the gas-phase dissociation SnMe2(OH)2⁻ → SnMe(OH)2⁻ + CH3
functional: ωB97M-V//ωB97X-D3(BJ)
remark: not checked against measurements
ΔE_diss(0 K): 0.63 eV

the gas-phase dissociation AlH3(PMe3)⁺ (in loosely held pieces) → AlH3⁺ + PMe3
functional: ωB97M-V//ωB97X-D3(BJ)
remark: not checked against measurements
ΔE_diss(0 K): 3.58 eV

gas-phase dissociation SnH2Me2⁺ → SnH2Me⁺ + CH3
functional: ωB97M-V//ωB97X-D3(BJ)
remark: not checked against measurements
ΔE_diss(0 K): 0.87 eV

gas-phase dissociation NiCp(OH)⁻ → Ni(OH) + Cp⁻
functional: ωB97M-V//ωB97X-D3(BJ)
remark: not checked against measurements; the double hybrid and the other functionals disagree
ΔE_diss(0 K): 2.70 eV

unimolecular decomposition of the isolated FeH(CO)4 cation to FeH(CO)3 + CO⁺
functional: ωB97M-V//ωB97X-D3(BJ)
remark: not checked against measurements; far from the other functionals
ΔE_diss(0 K): 7.72 eV

the gas-phase dissociation HfPh(OMe)3⁺ (rearranged) → Hf(OMe)3⁺ + Ph
functional: ωB97M-V//ωB97X-D3(BJ)
remark: not checked against measurements
ΔE_diss(0 K): 1.98 eV

gas-phase dissociation Rh(EtCp)(cod)⁺ → Rh(cod)⁺ + EtCp, cod: 1,5-cyclooctadiene
functional: ωB97M-V//ωB97X-D3(BJ)
remark: not checked against measurements
ΔE_diss(0 K): 3.54 eV

gas-phase bond cleavage in TaClBr3⁻ yielding TaBr3 + Cl⁻
functional: ωB97M-V//ωB97X-D3(BJ)
remark: not checked against measurements; a ground state's spin is unsure
ΔE_diss(0 K): 3.03 eV